First-principles data

HfSiC₂ (P3m1) (on the lattice of TiSiC2) was studied in GGA-PBE, where its me* equals 0.73 m_0.
Within GGA-PBEsol, AgK₂F₃ (P3̄m1) is found to have a me* of 0.67 m_0.